DFT results

Formula & Symmetry & Theory & Remark & Highest Γ-point phonon frequency [cm-1] \\
\hline
Na5Co3F14 & P21/c & r²SCAN+U & has imaginary modes; without LO-TO splitting & 614 \\
NaAlMo2O8 & No. 15 & r²SCAN & without LO-TO splitting & 990 \\
ZnIn4P4S & No. 160 & r²SCAN+rVV10 & without LO-TO splitting & 363 \\
Gd11Y5O24 & C2 & r²SCAN & without LO-TO splitting & 573 \\
Cs2Al2O(AsO4)2 & P-1 & r²SCAN & without LO-TO splitting & 1050 \\
LiHgPS4 & No. 82 & r²SCAN & without LO-TO splitting & 543 \\
Ca4VF10 & C2/m & r²SCAN+U & without LO-TO splitting & 464 \\
Ga4Cr2O9 & No. 165 & r²SCAN+U & without LO-TO splitting & 711 \\
LiScO2 & I41/amd & r²SCAN & without LO-TO splitting & 524 \\
Sr3Al2WO9 & No. 164 & r²SCAN & without LO-TO splitting & 857 \\
LiBaAs & No. 187 & r²SCAN+rVV10 & without LO-TO splitting & 360 \\
Pb6SeS5 & No. 12 & r²SCAN+rVV10 & without LO-TO splitting & 226 \\
K3PdHS2O6Cl2 & No. 36 & r²SCAN & has imaginary modes; without LO-TO splitting & 1573 \\
antiperovskite Ti3InC & - & r²SCAN & without LO-TO splitting & 640 \\
LaAg2 & Imma & r²SCAN & without LO-TO splitting & 151 \\
pyrochlore Tl2Mn2O7 & - & r²SCAN+U & without LO-TO splitting & 701 \\